Calculated properties

LDA predicts that P substituting for Ge in CaMgGe [Pnma] (1 in 8) (remark: doubtful: it includes the strain energy of another functional's geometry) has a substitution energy of -0.57 eV.
PBEsol gives Cd_Ag (site 1 of 2) in TiAg3Zn12 [P4/mmm] (substituted fraction x = 1/6) a substitution energy of 0.56 eV.
HSE06 predicts that Se_Cu in Cu2ZnSnS4 (copper zinc tin sulphide) [I-42m] (substituted fraction x = 1/10) (remark: doubtful: it includes the strain energy of another functional's geometry) has a substitution energy of 3.57 eV.
rVV10 gives Pb_Sc (3-fold site) in Sc2Ge3S3Te3 [R3m] (substituted fraction x = 1/6) a substitution energy of 2.34 eV.